ωB97X-D3(BJ) gives the gas-phase protolysis MoHCp(CO)3 + N2H4 → Mo(NH2NH)Cp(CO)3 + H2 a Mo-N distance (new bond in the first product) of 2.12 Å, a Mo-N Mayer bond order (new bond in the first product) of 0.84, a Hirshfeld charge on the Mo in the first product of 0.39 e, a H-H distance (new bond in the second product) of 0.76 Å and a H-H Mayer bond order (new bond in the second product) of 1.00.